O_Ni in NiSi(010) (Ni/Si-terminated, site depth 5.0 Å), lattice constants ordered b < a < c, oxygen displaced from the site upon relaxation | rev-vdW-DF2 | h_O above the clean-surface top atomic plane: -5.03 Å | off-site relaxation distance of oxygen: 1.10 Å | shortest O–Si distance: 1.75 Å | QTAIM charge of O: -1.69 e | max. host atom displacement: 0.31 Å
atomic O on the Nb(110) surface, 1.6 O atoms/nm², most stable site | rev-vdW-DF2 | h_O above the clean-surface top atomic plane: 1.16 Å | shortest O–Nb distance: 2.03 Å | QTAIM charge of O: -1.18 e
interstitial oxygen just below the rhodium (110) surface, energetically most favourable site 2.15–4.3 Å into the slab, at 1.6 O atoms per square nanometre | rev-vdW-DF2 | h_O above the clean-surface top atomic plane: -3.79 Å | shortest O–Rh distance: 1.91 Å | QTAIM charge of O: -0.81 e
Al₃Sc(111) slab with one O atom substituted at the Sc site 4.9 Å below its Al/Sc-terminated surface, structural relaxation displaces oxygen from the site | rev-vdW-DF2 | h_O above the clean-surface top atomic plane: -6.77 Å | off-site relaxation distance of oxygen: 1.85 Å | shortest O–Al distance: 1.81 Å | QTAIM charge of O: -1.77 e | max. host atom displacement: 0.12 Å
subsurface oxygen occupying an interstitial position in Si-terminated tetragonal WSi₂(112), energetically most favourable site up to 2.15 Å into the slab, at 1.2 O atoms per square nanometre | rev-vdW-DF2 (remark: a host atom moved far off its site) | h_O above the clean-surface top atomic plane: -0.80 Å | shortest O–Si distance: 1.78 Å | shortest O–W distance: 2.22 Å | QTAIM charge of O: -1.37 e
O_Al in RuAl(110) (Al/Ru-terminated, site depth 4.2 Å), structural relaxation displaces oxygen from the site | rev-vdW-DF2 | h_O above the clean-surface top atomic plane: -5.20 Å | off-site relaxation distance of oxygen: 1.38 Å | shortest O–Al distance: 1.83 Å | shortest O–Ru distance: 2.11 Å | QTAIM charge of O: -1.17 e | max. host atom displacement: 0.21 Å
O_Co in CoSi(100) (Co/Si-terminated, site depth 4.3 Å), structural relaxation displaces oxygen from the site | rev-vdW-DF2 | h_O above the clean-surface top atomic plane: -4.91 Å | off-site relaxation distance of oxygen: 1.11 Å | shortest O–Si distance: 1.75 Å | shortest O–Co distance: 1.97 Å | QTAIM charge of O: -1.55 e | max. host atom displacement: 0.20 Å
O substituting for one Ru atom at a depth of 4.2 Å in Ru(0001), structural relaxation displaces oxygen from the site | rev-vdW-DF2 | h_O above the clean-surface top atomic plane: -5.18 Å | off-site relaxation distance of oxygen: 0.99 Å | shortest O–Ru distance: 2.00 Å | QTAIM charge of O: -0.84 e | max. host atom displacement: 0.06 Å